Within r2SCAN, Mo_i in amorphous GeSe (net charge +4, mean of per-cell minimum-energy sites) (remark: this method missed its lab check; a learned potential made the glass; charge or spin leaves the guest in some cells) is found to have a separation of the molybdenum atom from its closest neighbor of 2.55 Å.
Mo_i in amorphous ZrSiO4 (net charge +2, mean of per-cell minimum-energy sites) was studied in r2SCAN (remark: this method missed its lab check; a learned potential made the glass), where its separation of the molybdenum atom from its closest neighbor equals 2.16 Å.